We ran r2SCAN on Ir3NiSi4Zr2 (P-4m2) and found that its Bader volume averaged over Zr sites is 13.8 Å³, its Bader volume averaged over Ni sites is 12.2 Å³, its Bader volume averaged over Ir sites is 24.1 Å³ and its Bader volume averaged over Si sites is 10.1 Å³.
We ran r2SCAN+U on MnO4Ta (P2/c) and found that its Bader volume averaged over Mn sites is 7.9 Å³, its Bader volume averaged over Ta sites is 9.1 Å³ and its Bader volume averaged over O sites is 12.2 Å³.
When body-centered cubic La is calculated with r2SCAN, the Bader volume averaged over La sites is 38.3 Å³.
We ran r2SCAN+rVV10 on Ac4B4Br5 (C2/m) and found that its Bader volume averaged over Ac sites is 26.4 Å³, its Bader volume averaged over B sites is 13.6 Å³ and its Bader volume averaged over Br sites is 34.9 Å³.
We ran r2SCAN on La3N2O (Immm) and found that its Bader volume averaged over La sites is 20.3 Å³, its Bader volume averaged over O sites is 14.5 Å³ and its Bader volume averaged over N sites is 16.5 Å³.
We ran r2SCAN on Sr2CaMg6 (P6/mmm) and found that its Bader volume averaged over Sr sites is 23.9 Å³, its Bader volume averaged over Ca sites is 18.4 Å³ and its Bader volume averaged over Mg sites is 36.2 Å³.
We ran r2SCAN on Y4O(NO3)(OH)9 (P21) and found that its Bader volume averaged over N sites is 5.7 Å³, its Bader volume averaged over H sites is 2.3 Å³, its Bader volume averaged over Y sites is 12.4 Å³ and its Bader volume averaged over O sites is 15.2 Å³.
When LaRbSe3Zn (Cmcm) is calculated with r2SCAN+rVV10, the Bader volume averaged over Rb sites is 28.7 Å³, the Bader volume averaged over La sites is 21.6 Å³, the Bader volume averaged over Zn sites is 15.0 Å³ and the Bader volume averaged over Se sites is 39.0 Å³.
We ran r2SCAN on Y3Pd2Ag3 (P-62m) and found that its Bader volume averaged over Y sites is 15.7 Å³, its Bader volume averaged over Pd sites is 25.1 Å³ and its Bader volume averaged over Ag sites is 25.6 Å³.
When CsK2(CO3)2 (C2/m) is calculated with r2SCAN, the Bader volume averaged over Cs sites is 37.6 Å³, the Bader volume averaged over K sites is 20.0 Å³, the Bader volume averaged over C sites is 3.2 Å³ and the Bader volume averaged over O sites is 17.9 Å³.
We ran r2SCAN on Ni2IrB (Cmcm) and found that its Bader volume averaged over Ni sites is 9.4 Å³, its Bader volume averaged over Ir sites is 15.5 Å³ and its Bader volume averaged over B sites is 6.4 Å³.
When Cs2N2Tb6Te7 (C2/m) is calculated with r2SCAN+rVV10, the Bader volume averaged over Cs sites is 39.8 Å³, the Bader volume averaged over Tb sites is 17.7 Å³, the Bader volume averaged over N sites is 16.1 Å³ and the Bader volume averaged over Te sites is 48.2 Å³.
When I6KNa2Sb (R3) is calculated with r2SCAN+rVV10, the Bader volume averaged over K sites is 22.6 Å³, the Bader volume averaged over Na sites is 10.2 Å³, the Bader volume averaged over Sb sites is 23.4 Å³ and the Bader volume averaged over I sites is 54.8 Å³.
When CoHfTe2 (Cmce) is calculated with r2SCAN+rVV10, the Bader volume averaged over Co sites is 13.4 Å³, the Bader volume averaged over Hf sites is 14.2 Å³ and the Bader volume averaged over Te sites is 34.3 Å³.
When CuHf (P4mm) is calculated with r2SCAN, the Bader volume averaged over Hf sites is 16.6 Å³ and the Bader volume averaged over Cu sites is 16.4 Å³.
We ran r2SCAN on AlHf10NbSb4 (I422) and found that its Bader volume averaged over Hf sites is 17.9 Å³, its Bader volume averaged over Nb sites is 23.8 Å³, its Bader volume averaged over Al sites is 20.2 Å³ and its Bader volume averaged over Sb sites is 29.4 Å³.